Calculated properties

CsSiCl3 (R3m)
functional: HSE06
computed band gap: 3.27 eV